Simulation summary

## clean α-Al₂O₃(0001) slab, Cl atom (bonded to Hf, and to Al of the surface; Cl-Hf 2.59 Å, Cl-surface Al 2.27 Å; one of 2 alike) of intact adsorbed HfCl4, coverage 0.73 per nm²
PBEsol ΔSCF on r2SCAN+rVV10 geometries results
remark: not checked against measurements; at best metastable, as a reacted form is lower
EB(Cl 2p3/2) − EB(Cl 2p3/2, Cl bonded to Hf in HfCl₄ gas): -1.51 eV

## Ru(0001)-p(2×2)-O (θ = 1/4, hcp sites), Cl atom (bonded to 3 Ru of the surface; one of 2 alike) of reacted GeCl4 (split into Cl2Ge (on O and Ru) and 2 × Cl (on Ru)), coverage 0.99 per nm²
r2SCAN ΔSCF on r2SCAN+rVV10 geometries results
remark: not checked against measurements; other products may be lower
Cl 2p3/2 core-electron binding energy shift (ΔCEBE) relative to Cl bound to Ge in an isolated GeCl₄ molecule once the adsorbate-free substrate's work function is added: -2.88 eV
initial-state part of BE(Cl 2p3/2) + Φ(adsorbate-free surface) − BE(2p3/2 of Ge-bonded Cl in GeCl₄ gas): 0.34 eV
final-state relaxation contribution to the Cl 2p3/2 chemical shift from chlorine bonded to germanium in the free GeCl₄ molecule, vacuum-referenced by adding the adsorbate-free surface's work function: -3.22 eV